Q: What does OFR2 give for NbNi2Zn [P4/mmm, tetragonal]?
A: The E_f is -0.2 eV/atom.

Q: What does PET-OMAD-S (machine-learned potential) give for Rb4Au4SeS3 [Imm2, orthorhombic]?
A: The E_f is -0.7 eV/atom.

Task: estimate the r2SCAN result for BeZn4STe4 [I-4, tetragonal].
Answer: E_f -0.6 eV/atom

Q: What does r²SCAN+D3(BJ)+SOC give for HfTa5Sn2 [P-4m2, tetragonal]?
A: The E_f is -0.1 eV/atom.

Task: estimate the TM result for Y2PbSnO6 [R-3, rhombohedral] (remark: doubtful: it includes the strain energy of another functional's geometry).
Answer: E_f -2.5 eV/atom

Q: What does r²SCAN+SOC give for Sc4Sb3Se [Cmmm]?
A: The E_f is -1.3 eV/atom.

Q: What does r2SCAN give for BaAuCuZn [R3m, rhombohedral]?
A: The E_f is -0.4 eV/atom.

Q: What does MS2 give for Fe5Pb [P-3m1] (remark: doubtful: it includes the strain energy of another functional's geometry)?
A: The E_f is 0.2 eV/atom.

Q: What does HSE06 give for Pt2AgZn [Pmmm, orthorhombic]?
A: The E_f is -0.3 eV/atom.

Task: estimate the PBEsol result for CdSiO3 [R-3, rhombohedral].
Answer: E_f -2.1 eV/atom
Measurements on CdSiO3 (phase not stated) find a formation enthalpy of -1189 kJ/mol (298 K).

Q: What does PBEsol give for YNi2Ga4 [I4/mmm, tetragonal]?
A: The E_f is -0.4 eV/atom.

Q: What does optB88-vdW give for Pt3S4Te2 [C2/m, monoclinic] (remark: doubtful: it includes the strain energy of another functional's geometry)?
A: The E_f is -0.4 eV/atom.

Task: estimate the r2SCAN result for InGa6P4Sb3 [Cm].
Answer: E_f -0.3 eV/atom

Q: What does PET-MAD-S 1.6 (machine-learned potential) give for TaNbW4Mo2 [P-4m2, tetragonal]?
A: The E_f is -0.1 eV/atom.

Q: What does PBEsol give for La4Pt4SbAs3 [Imm2, orthorhombic]?
A: The E_f is -1.3 eV/atom.

Q: What does PET-MAD-S 1.6 (machine-learned potential) give for Ca3NF3 [Pm-3m, cubic]?
A: The E_f is -3.1 eV/atom.

Q: What does LDA give for ScTl2InCl6 [R3, rhombohedral] (remark: doubtful: it includes the strain energy of another functional's geometry)?
A: The E_f is -1.5 eV/atom.

Q: What does rSCAN give for LaScS2 [R3m, rhombohedral]?
A: The E_f is -2.2 eV/atom.

Q: What does PET-OMAD-S (machine-learned potential) give for ScWN3 [P21/m, monoclinic]?
A: The E_f is -1.0 eV/atom.

Task: estimate the MS0 result for MoSiGe [P3212, trigonal].
Answer: E_f -0.2 eV/atom

Task: estimate the r²SCAN-L result for V6IrGa [Pm-3].
Answer: E_f -0.4 eV/atom

Task: estimate the WC result for Y2GaTe [R-3m].
Answer: E_f -1.0 eV/atom

Task: estimate the PBEsol+D3 result for CsAgAlF6 [C2] (remark: doubtful: it includes the strain energy of another functional's geometry).
Answer: E_f -2.6 eV/atom

Q: What does r2SCAN give for Ta3Nb3Mo2WMn3 [Imm2, orthorhombic]?
A: The E_f is 0.0 eV/atom.